DFT results

With HSE06, we obtain for Ni incorporated on the Mg sublattice in MgO (charge +2) a distance from Ni to O (the 6 nearest O) of 1.92 Å and a stretching force constant between Ni and O (the 6 nearest O) of 5.8 eV/Å².